Calculated properties

## InS, sheet, -1.5% uniaxial strain in its plane, at right angles to a shortest lattice vector
PET-OMAD-S (machine-learned potential) results
remark: without LO-TO splitting
highest Γ-point phonon frequency: 291 cm-1

## Ti-W compound TiW (#65)
r²SCAN results
remark: without LO-TO splitting
highest Γ-point phonon frequency: 238 cm-1

## Ge3As4 (I-43d), -1.6% biaxial strain in the (001) plane
r²SCAN results
remark: without LO-TO splitting
highest Γ-point phonon frequency: 271 cm-1

## In2SeS (P63mc)
PBEsol+D3 results
remark: without LO-TO splitting
highest Γ-point phonon frequency: 282 cm-1

## MoTe4Br, two-dimensional (2D) nanosheet
GGA-PBEsol results
remark: without LO-TO splitting
highest Γ-point phonon frequency: 287 cm-1

## CdI2-type MgCl2
PBE+D3(BJ) results
remark: without LO-TO splitting
highest Γ-point phonon frequency: 349 cm-1

## sodium phosphide (Na3P) (#225)
GGA-PBEsol results
remark: without LO-TO splitting
highest Γ-point phonon frequency: 202 cm-1

## CsNC (#38)
GGA-PBEsol results
remark: without LO-TO splitting
highest Γ-point phonon frequency: 2084 cm-1